First-principles data

reaction Ti(CH3)(a) → Ti(CH2)(a) + H(a) on Al-terminated γ-TiAl(110) by optB88-vdW//rev-vdW-DF2 (remark: this method puts whole depositions too far uphill) => reaction energy (each species adsorbed separately) -0.25 eV
Al (Fm-3m, No. 225), Al-site Sn at the (111) ISF by r2SCAN (VASP) (remark: this method missed its lab check) => change in the fault energy per 1% of sites (estimated for a dilute random solution) -4.3 mJ/m²
Zr5Sb3S (P63/mcm, No. 193), r²SCAN geometry by LAK => mean Fermi velocity 3.97 ×10⁵ m/s
the gas-phase reaction MoCl5(SMe2) → MoCl5 + Me2S by ωB97M-V//PBE0-D3(BJ) (remark: this method missed its lab check) => bond dissociation enthalpy at 298 K 79.8 kJ/mol, Gibbs energy of reaction at 298 K and 1 bar 31 kJ/mol, Gibbs energy of reaction at 500 K and 1 bar -3 kJ/mol, Gibbs energy of reaction at 700 K and 1 bar -36 kJ/mol